Computed values

Task: estimate the HSE06 result for Hg4AgAl3 in P4/mmm.
Answer: ΔEf 0.15 eV atom⁻¹

Q: What does PET-OMat-S (machine-learned potential) give for HfMo3C2N2 in R-3m?
A: The single-crystal elastic constant C44 is 108.8 GPa, the isotropic Poisson ratio (VRH) is 0.383, the longitudinal wave velocity of the polycrystalline aggregate is 6.337 km s⁻¹, the shear sound speed (polycrystalline) is 2.757 km s⁻¹ and the θD from elastic constants is 419.9 K.

Q: What does MACE-MPA-0 (machine-learned potential) give for TiCo5 in F-43m (+0.75% biaxial strain in the (001) plane)?
A: The energy relative to the unstrained structure is 1.140 meV atom⁻¹ and the mean in-plane stress (negative in compression) is 2.009 GPa.

Task: estimate the PBEsol result for V2WC2 in Cmc21.
Answer: ΔEf -0.39 eV atom⁻¹